## Pt2Ge in P6_3/mmc, No. 194, (0001)-oriented surface
r²SCAN results
work function: 4.99 eV

## YBi3O6 in Ia-3, No. 206
r²SCAN results
density: 8.16 g/cm³
energy above competing phases: 101 meV/atom
cohesive energy: 4.65 eV/atom

## magnesium tungstate in Pbcn, No. 60
r²SCAN results
net moment: 0.00 μB/atom

## Mg5Zn2O7 in R-3m, No. 166
derived from a search for surface states (r²SCAN) results
share of the crystal's semilocal gap that the face keeps: 86 %

## KNbN2 in P3121
r²SCAN results
energy of formation: -0.90 eV/atom

## ScTl2B in R-3m, no spin
r²SCAN results
theoretical band gap: 0.00 eV

## AgGaSi3H2Br2Cl in C2/m, No. 12
HSE06 with spin-orbit coupling where it matters, at 300 K results
density-of-states mass of the holes in HSE06: 1.21 mₑ

## Nb4Mo10P7S14 in P6_3, No. 173
r²SCAN+rVV10 results
energy of formation: -0.96 eV/atom